First-principles data

Q: What does r²SCAN molecular dynamics give for one impact of a neutral 15 eV Ar atom on GaN(0001) with 0.75 ML Cl (three per four top-layer Ga atoms) (incidence angle 0° from the normal, aiming point displaced 0.1 Å from the centre of the widest gap between the outermost atoms, closest approach of the incident line 0.89 Å to Ga 0.1 Å down and 0.96 Å to N 0.7 Å down from the top, substrate temperature 0 K, depths taken below the uppermost host atom, with negative values above it) (remark: one trajectory, not a mean)?
A: The depth coordinate of the projectile at time 53.5 fs is -1.13 Å, the depth coordinate of the projectile at time 59.1 fs is -1.02 Å, the depth coordinate of the projectile at time 101.2 fs is -1.75 Å, the depth coordinate of the projectile at time 143.3 fs is -3.03 Å, the depth coordinate of the projectile at time 162.9 fs is -3.68 Å and the depth coordinate of the projectile at time 202.2 fs is -5.02 Å.

Task: estimate the r²SCAN molecular dynamics result for one impact of a neutral 35 eV Ar atom on restructured form of amorphous Al<sub>2</sub>O<sub>3</sub> with F (at normal incidence onto a 0 K slab, aimed 0.1 Å from the highest Al, flight line 0.84 Å from F (1.3 Å above the top) and 0.10 Å from Al (at the top), depth below the top host atom, heights above it negative) (remark: one trajectory, not a mean; a learned potential made the glass).
Answer: depth coordinate of the projectile at time 1 fs -4.44 Å, depth coordinate of the projectile at time 6 fs -3.79 Å, depth coordinate of the projectile at time 11 fs -3.15 Å, depth coordinate of the projectile at time 16.1 fs -2.53 Å, depth coordinate of the projectile at time 18.2 fs -2.31 Å and depth coordinate of the projectile at time 22.9 fs -1.89 Å